compound & symmetry & system & functional & remark & result \\
\hline
an In dangling bond (backed by two P and one O) near the interface of HfO2 on In-terminated InP(001) & - & 1.0 Å into the InP from interface 2, the lower cation-terminated (001) face of InP against HfO2 & TASK & one site in one model; shallow levels aren't counted & charge state stable throughout the band gap of InP 1 e \\
cubic gallium arsenide & F4̄3m, no. 216 & Ni dopant on the Ga sublattice at the As-core Lomer dislocation (pure edge), Burgers vector 1/2⟨110⟩, line along ⟨110⟩, glide plane (001), core structure: 5/7 ring, one defect per 16.0 Å of line & HSE06 on r2SCAN geometries & the same calculation in r2SCAN missed its lab check in Si; may be much too strong, as the cell's other dislocations add to the shear; includes the potential of a charged line, which depends on the cell; the crystal between the cell's cores is strongly sheared & dislocation binding energy for a Fermi level 0.28 eV above the valence band maximum, positive if attractive 0.80 eV; dislocation binding energy for a Fermi level 0.69 eV above the valence band maximum, positive if attractive 0.83 eV \\
bare bixbyite Sc2O3(111) & - & reaction Sc* + BCl3(g) → [1 B in Sc's place]* + ScCl3(g) at a top Sc atom (originally bonded to 5 O), 1.67 nm² cell & HSE06-D3(BJ)//r2SCAN+rVV10 & not checked against measurements & conversion reaction energy 1.53 eV \\
wurtzite Zn₀.₆₇Mg₀.₃₃O(0001) film sandwiched between Ni-terminated NiAl(001) electrodes under short-circuit conditions & - & 8 cation planes thick, ordered alloy with zigzag chains of the rarer cation, CsCl-type NiAl strained to fit the film, abrupt single-domain model, planes counted from the interface that the polarization points away from & r2SCAN+rVV10 & not checked against measurements & mean Bader charge per cation in cation plane 1 1.40 e; mean Bader charge per cation in cation plane 2 1.41 e; mean Bader charge per cation in cation plane 3 1.41 e; mean Bader charge per cation in cation plane 4 1.41 e; mean Bader charge per cation in cation plane 5 1.41 e; mean Bader charge per cation in cation plane 6 1.41 e \\
gas-phase dissociative ionization e⁻ + BMe2Ph → BMe2 + Ph⁺ + 2 e⁻ & - & - & r2SCAN-D4//ωB97X-D3(BJ) & not checked against measurements & thermochemical onset at 0 K 12.84 eV \\
an O vacancy with added S near the interface of amorphous Al2O3 on amorphous InGaZnO4 & - & 0.2 Å into the amorphous InGaZnO4 from interface 1 & TASK & one site in one model; a metastable level in HSE06; the glass itself may hold the carrier; its depth differs with its charge; the same calculation in HSE06 missed its lab check & Et − Ev (+3/+2), a-InGaZnO₄ 0.31 eV \\
monoclinic zirconium dioxide & P2₁/c, no. 14 & La–H defect pair (La(Zr)–Hᵢ), charge +1, spin 1/2, about C1 symmetry, nucleus: O with 1 O at 2.10 Å and 4 Zr at 2.22 to 2.45 Å, 2.1 Å from the atom with the most spin & PBEsol on HSE06 geometries & a lower, rearranged state exists & a_iso(¹⁷O) -51.6 MHz; ¹⁷O dipolar hyperfine coupling T (A∥ = a_iso + 2T) -61.2 MHz; oxygen-17 quadrupole coupling constant (QCC) -5.74 MHz; atomic spin population (Voronoi partitioning) 0.393 electrons \\
amorphous In-Ga oxide (In:Ga = 1:2) & - & Ga atom (bonded to 4 O; 2.35 Å from the defect) at an O vacancy holding two H (charge +2; as one H on metal and a hydroxyl; the missing O was bonded to 2 In and 1 Ga; nearest metals Ga at 1.9 Å, In at 2.3 Å, In at 2.4 Å, In at 3.4 Å and Ga at 3.5 Å) & LAK on r2SCAN geometries & such values missed their lab check; a learned potential made the glass; includes a lasting rearrangement of the glass; the sign means little, as η is near 1 & nuclear quadrupole coupling constant C_Q of ⁷¹Ga -16.6 MHz \\